| compound | space group | functional | formation enthalpy [eV/atom] |
|---|---|---|---|
| Tb₅ZrN₆ | P6₃/mmc | r2SCAN | -1.9 |
| NaMg₂InTe₄ | Pmn2₁ | r2SCAN+rVV10 | -0.9 |
| BeZnSi₂As₄ | Pc | r2SCAN | -0.3 |
| Fe₈MoO₃(PO₄)(P₂O₇)₃ | P1 | r2SCAN+U | -2.2 |
| Na3Ga3Sb4O12 | I-43d | r2SCAN | -1.7 |
| BiGaO₃ | R-3 | vdW-DF3-opt2 | -1.6 |
| Ti₂VC₃ | C2/m | r2SCAN | -0.8 |
| Mg17Cd12 | I-43m | r2SCAN | 0.0 |
| NaLiCdSiTe₄ | I-4 | HSE06+D3 | -0.6 |
| ThSiTe | I4/mmm | r2SCAN+rVV10 | -1.0 |
| Ti₈P₉ | C2/m | r2SCAN | -1.2 |
| MnFeAl₂ | I4/mmm | r2SCAN | -0.3 |
| ordered K₁.₅Na₀.₅FeO₄ | C2/c | r2SCAN | -1.5 |
| ordered In₀.₂₅Ga₀.₇₅Te | P3m1 | r2SCAN+rVV10 | -0.4 |
| CaMg₄Se₅ | I4/m | r2SCAN+rVV10 | -1.6 |
| ScTiSb | I4/mmm | r2SCAN+rVV10 | -0.8 |
| GdRu₂Si₂ | I4/mmm | r2SCAN | -0.9 |
| Bi₁₅MoAs₈S₁₂ | P3m1 | r2SCAN+rVV10 | -0.2 |
| Na2BaHgTe2 | P-3m1 | r2SCAN+rVV10 | -1.2 |
| SrRuIn₄ | Pmma | r2SCAN | -0.3 |
| Mg8MoSn7Sb15I | P1 | r2SCAN+rVV10 | -0.1 |
| Cu₃AsSe₂ | P-6m2 | r2SCAN | -0.1 |
| Re3Ge7 | Cmcm | r2SCAN | 0.0 |
| HfNi₂Pt | P4/mmm | r2SCAN | -0.7 |